First-principles data

- trigonal Ga₂NiCo₃ in #164, in the unit cell of Rh₃NiGa₂: DFT-PBEsol net magnetization 0.50 μB/atom
- tetragonal Ni₄PtPd₂Mn in #123: DFT-PBEsol transverse wave speed c_T in a polycrystalline solid 2.744 km/s, Debye temperature (elastic) 394.5 K
- monoclinic ReTiV₂S₈ in #6: DFT-r2SCAN average DOS within approximately ±0.4 eV of the Fermi level 0.449 states/eV per atom
- tetragonal Al₈As₇Sb in #121: GFN1-xTB (tight binding) (remark: without LO-TO splitting) highest Γ-point phonon frequency 376 cm-1